Task: estimate the r2SCAN result for Ba4Sn2Sb5 (P2/m).
Answer: density of states within about 0.4 eV of the Fermi level 0.395 states/eV per atom

Q: What does SevenNet-0 (machine-learned potential) give for PbCrF6 (R-3m)?
A: The elastic constant C11 is 67.35 GPa, the elastic constant C12 is 65.41 GPa, the elastic constant C13 is 37.81 GPa, the elastic constant C33 is 86.53 GPa and the elastic constant C44 is 4.70 GPa.

Q: What does PBEsol give for Cu2TeS (Cmc21)?
A: The lowest optical phonon at the zone centre (negative if imaginary) is 38.43 cm⁻¹.

Q: What does EAM (force field) give for MoFe4Au (F-43m) (remark: without LO-TO splitting)?
A: The top optical phonon is 433 cm⁻¹.

Task: estimate the rev-vdW-DF2 result for 4Hb-TaS2 (P6_3/mmc) (ε_[1-100] = -1.5%, uniaxial).
Answer: density of states within about 0.4 eV of the Fermi level 0.517 states/eV per atom, energy relative to the unstrained cell 2.474 meV/atom and uniaxial stress, positive in tension -2.718 GPa

Q: What does r2SCAN give for the Al-Ag-Cu compound Al2AgCu4 (R3m)?
A: The volume is 13.4 Å³ per atom.

Q: What does rVV10 give for C6H4Br2O2Se (Pc) (at 0.5 GPa)?
A: The lowest optical phonon at the zone centre (negative if imaginary) is 26.39 cm⁻¹.

Task: estimate the GLLB-SC result for C8H6Se2 (P2_1/c) (at 4 GPa) (remark: doubtful).
Answer: mean electron mass 1.52 electron masses